Calculated properties

[r²SCAN+rVV10] BeZnGe2As4 (I-42m): shear modulus G = 51 GPa, modulus of elasticity in tension = 125 GPa
[DFT (r2SCAN)] KAl7Si2F30 (P-3): shear modulus G = 42 GPa, modulus of elasticity in tension = 96 GPa
[DFT (r2SCAN)] CaTmAu2 (Fm-3m): shear modulus G = 28 GPa, modulus of elasticity in tension = 77 GPa
[r²SCAN+rVV10] ordered ZnGe0.5Si0.5As2 (I-4): shear modulus G = 46 GPa, modulus of elasticity in tension = 115 GPa
[r²SCAN+rVV10] Ba2Nd2Bi3 (R-3m): shear modulus G = 12 GPa, modulus of elasticity in tension = 30 GPa
[DFT (r2SCAN)] CsSc3Ta2W2O16 (P2/c): shear modulus G = 48 GPa, modulus of elasticity in tension = 127 GPa
[DFT (r2SCAN)] Mg2PCl (I-42d): shear modulus G = 9 GPa, modulus of elasticity in tension = 24 GPa
[DFT (r2SCAN)] V2Pt (Cmcm): shear modulus G = 64 GPa, modulus of elasticity in tension = 171 GPa
[r²SCAN+rVV10] HfTe4 (P21/m): shear modulus G = 18 GPa, modulus of elasticity in tension = 42 GPa
[DFT (r2SCAN)] Hf3TaWSi3N (P6322): shear modulus G = 137 GPa, modulus of elasticity in tension = 339 GPa
[DFT (r2SCAN)] W2Si (I4/mcm): shear modulus G = 147 GPa, modulus of elasticity in tension = 378 GPa
[r²SCAN+rVV10] K3La4InSe8 (R-3m): shear modulus G = 22 GPa, modulus of elasticity in tension = 54 GPa
[r²SCAN+U] MgMnMo3O8 (P63mc): shear modulus G = 71 GPa, modulus of elasticity in tension = 187 GPa
[DFT (r2SCAN)] Sc2Ge2O7 (P41212): shear modulus G = 74 GPa, modulus of elasticity in tension = 193 GPa
[DFT (r2SCAN)] Ti4C3N (I4/mmm): shear modulus G = 211 GPa, modulus of elasticity in tension = 504 GPa
[r²SCAN+rVV10] NbGaSb (P4/nmm): shear modulus G = 87 GPa, modulus of elasticity in tension = 213 GPa
[DFT (r2SCAN)] Ga8Sn3O16 (P-3m1): shear modulus G = 17 GPa, modulus of elasticity in tension = 45 GPa
[r²SCAN+rVV10] K2La3Co8Ge8 (I4/mmm): shear modulus G = 35 GPa, modulus of elasticity in tension = 86 GPa
[DFT (r2SCAN)] Fe4Ge2B (I4/mcm): shear modulus G = 69 GPa, modulus of elasticity in tension = 171 GPa
[DFT (r2SCAN)] CeMgZr3N6 (Cmc21): shear modulus G = 107 GPa, modulus of elasticity in tension = 272 GPa
[DFT (r2SCAN)] La2ScZr4S10 (C2/m): shear modulus G = 44 GPa, modulus of elasticity in tension = 112 GPa
[DFT (r2SCAN)] kesterite Cu2ZnSiSe4: shear modulus G = 32 GPa, modulus of elasticity in tension = 83 GPa
[DFT (r2SCAN)] NiCu12Ga3 (Im-3m): shear modulus G = 44 GPa, modulus of elasticity in tension = 120 GPa
[DFT (r2SCAN)] ordered ThTe1.5Se1.5 (Pm): shear modulus G = 13 GPa, modulus of elasticity in tension = 32 GPa
[DFT (r2SCAN)] Gd8Si4O19 (P21): shear modulus G = 56 GPa, modulus of elasticity in tension = 146 GPa
[r²SCAN+rVV10] SrB2O4 (P21/c): shear modulus G = 76 GPa, modulus of elasticity in tension = 189 GPa
[DFT (r2SCAN)] La4O4TeSe (P4/mmm): shear modulus G = 25 GPa, modulus of elasticity in tension = 68 GPa
[r²SCAN+D4] ordered TaTe1.5Se0.5 (Cm): shear modulus G = 25 GPa, modulus of elasticity in tension = 61 GPa
[DFT-PBEsol] Ba2Ti3TaAs4O2 (Cmmm): shear modulus G = 44 GPa, modulus of elasticity in tension = 113 GPa
[DFT (r2SCAN)] Cs6Rb8Si4Te3F24 (R-3m): shear modulus G = 6 GPa, modulus of elasticity in tension = 16 GPa
[DFT (r2SCAN)] ScCuSb (R3m): shear modulus G = 51 GPa, modulus of elasticity in tension = 128 GPa
[DFT (r2SCAN)] Sr2ZnTiO5 (Ima2): shear modulus G = 51 GPa, modulus of elasticity in tension = 133 GPa